Calculated properties

At the MACE-MPA-0 (machine-learned potential) level, Fe5Mn3 (Im-3m) (remark: without LO-TO splitting) shows a highest-frequency Γ mode without LO–TO splitting of 217 cm⁻¹.

According to r²SCAN, NbPbSr<sub>2</sub>O<sub>6</sub> (P4/mmm, no. 123) has a cell volume per atom of 14.7 Å³/atom.